First-principles data

Formula, Space group, Case, Functional, Remark, Result
Pd₂AgCuIn, "R3m, No. 160", "Au substituting for Ag, 1 in 7", HSE06, -, density of states within about 0.4 eV of the Fermi level 0.310 states/eV per atom
MgAg₈Sn₂, "C2/m, No. 12", -, MS-B86bl, -, density of states within about 0.4 eV of the Fermi level 0.269 states/eV per atom
Mg2Sc3Pt3, P63/mcm, "Ir substituting for Pt, 1 in 12", TM, -, density of states within about 0.4 eV of the Fermi level 0.683 states/eV per atom
Sn₃Ge₄Si₅, "Cm, No. 8", "Sb substituting for Sn (next to 2 Ge, 1 Si and 1 Sn), 1 in 6", HSE06, -, density of states within about 0.4 eV of the Fermi level 0.186 states/eV per atom
MgNiSi, P4/nmm, "Cu substituting for Ni, 1 in 8", r2SCAN, -, density of states within about 0.4 eV of the Fermi level 0.464 states/eV per atom
Ga₄AlAsSb₄, "R3m, No. 160", "In substituting for Al, 1 in 4", LDA, -, density of states within about 0.4 eV of the Fermi level 0.060 states/eV per atom
Ti₆NO₂, "P3̄1m, No. 162", "neutral O self-interstitial, 27-atom cell", HSE06, -, density of states within about 0.4 eV of the Fermi level 0.402 states/eV per atom
Pd₅Ag, "P4/mmm, No. 123", "neutral missing Pd atom (site 2 of 3), 54-atom cell", r²SCAN+D3(BJ), -, density of states within about 0.4 eV of the Fermi level 1.379 states/eV per atom
Co₆Ga₅Ge, "Cmmm, No. 65", "neutral missing Ga atom (site 1 of 3), 36-atom cell", r2SCAN, doubtful, density of states within about 0.4 eV of the Fermi level 0.461 states/eV per atom; spin polarisation near the Fermi level 16.94 %; net spin moment of the cell 5.661 μB; largest spin moment on one atom 0.960 μB
Cu₂C₃S₃, "P1̄, No. 2", "Mg substituting for S (site 1 of 3), 1 in 12", WC, -, density of states within about 0.4 eV of the Fermi level 0.163 states/eV per atom
CaIrO3, Cmcm, -, rMS-RPBEl, -, density of states within about 0.4 eV of the Fermi level 0.423 states/eV per atom; spin polarisation near the Fermi level -18.02 %; largest spin moment on one atom 0.500 μB
Zn₂AlTe₄, "P4̄2m, No. 111", -, SCAN+rVV10, -, density of states within about 0.4 eV of the Fermi level 0.539 states/eV per atom
WV₃SeTe₇, "R3m, No. 160", "neutral Se-on-Te antisite (site 7 of 7), 36-atom cell", HSE06, "doubtful: the cells may be in different spin or electronic states, so their differences needn't come from the stated change", density of states within about 0.4 eV of the Fermi level 0.151 states/eV per atom; spin polarisation near the Fermi level 5.77 %; net spin moment of the cell 9.334 μB; largest spin moment on one atom 1.563 μB
Pt₂Pd₄B, "Fddd, No. 70", "Fe substituting for Pd, 1 in 16", PBEsol, -, density of states within about 0.4 eV of the Fermi level 0.867 states/eV per atom; spin polarisation near the Fermi level -11.12 %; net spin moment of the cell 4.351 μB; largest spin moment on one atom 3.127 μB
Co₅Ni₃Si₄, "Pm, No. 6", "Ge substituting for Si (site 4 of 4), 1 in 8", PBEsol, -, density of states within about 0.4 eV of the Fermi level 0.846 states/eV per atom
WGeSi, "I4mm, No. 107", -, BLYP, -, density of states within about 0.4 eV of the Fermi level 0.201 states/eV per atom
RbLiHgF₆, "P312, No. 149", "neutral Hg self-interstitial, 27-atom cell", LDA, -, density of states within about 0.4 eV of the Fermi level 0.429 states/eV per atom
Fe₁₀GaAl₅, "C2, No. 5", -, BEEF-vdW, -, density of states within about 0.4 eV of the Fermi level 0.747 states/eV per atom; spin polarisation near the Fermi level -46.15 %; largest spin moment on one atom 2.419 μB
Y₄InSe₃, "I4/mmm, No. 139", -, HSE06, -, density of states within about 0.4 eV of the Fermi level 0.242 states/eV per atom; shear modulus (Hill average) 42.60 GPa; Young's modulus (Hill average) 106.4 GPa; elastic constant C11 172.7 GPa; elastic constant C12 19.49 GPa; elastic constant C13 20.13 GPa
HfTiMoNi, "F4̄3m, No. 216", "neutral missing Hf atom, 32-atom cell", PBEsol, -, density of states within about 0.4 eV of the Fermi level 0.807 states/eV per atom
Ti₂Mn₂Rh₂GaAl, "P4̄m2, No. 115", -, N12, -, density of states within about 0.4 eV of the Fermi level 0.948 states/eV per atom; spin polarisation near the Fermi level -68.43 %; largest spin moment on one atom 1.058 μB
Ba₂Au₄AgSi₃, "P4̄m2, No. 115", "neutral Ag-on-Au antisite (site 2 of 3), 30-atom cell", HSE03, -, density of states within about 0.4 eV of the Fermi level 0.354 states/eV per atom
Hf₄InN₃, "P6₃/mmc, No. 194", "O substituting for N (site 2 of 2), 1 in 18", r2SCAN, -, density of states within about 0.4 eV of the Fermi level 0.273 states/eV per atom
Mo₂GeSi₃, "P4mm, No. 99", "Pb substituting for Ge, 1 in 4", HSE06, -, density of states within about 0.4 eV of the Fermi level 0.072 states/eV per atom
Cu₁₁In₉, "P2/m, No. 10", "Pb substituting for In (site 1 of 5), 1 in 18", BLYP, -, density of states within about 0.4 eV of the Fermi level 0.258 states/eV per atom
Ca₆Ag₅PdAl₉, "P1, No. 1", far pair, r2SCAN, -, density of states within about 0.4 eV of the Fermi level 0.426 states/eV per atom; interaction energy of the pair (negative for attraction) -0.075 eV
SrCa₂Au, "P4mm, No. 99", "neutral Au-on-Ca antisite (next to 4 Au, 8 Ca and 1 Sr), 32-atom cell", rMS-RPBEl, -, density of states within about 0.4 eV of the Fermi level 0.823 states/eV per atom
RhPtNiAl₃, "P4mm, No. 99", -, LAK, -, density of states within about 0.4 eV of the Fermi level 0.377 states/eV per atom
CaCuSn, "Pnma, No. 62", -, LDA, -, density of states within about 0.4 eV of the Fermi level 0.436 states/eV per atom
CaLa₂SbN, "P4/mmm, No. 123", "neutral missing La atom, 30-atom cell", r2SCAN, -, density of states within about 0.4 eV of the Fermi level 0.564 states/eV per atom
Ta₂Co, "I4/mcm, No. 140", "Ni substituting for Ta, 1 in 16", SOGGA, -, density of states within about 0.4 eV of the Fermi level 0.918 states/eV per atom
Ba₂In₅Al₃, "C222, No. 21", "Ga substituting for Al (5-fold site), 1 in 9", PBEsol, -, density of states within about 0.4 eV of the Fermi level 0.296 states/eV per atom